Computed values

When orthorhombic C3 Ge1 Si4 (Pmm2) ((001)-plane biaxial strain: +1%) is calculated with r²SCAN (remark: without LO-TO splitting), the highest Γ-point phonon frequency is 785 cm-1.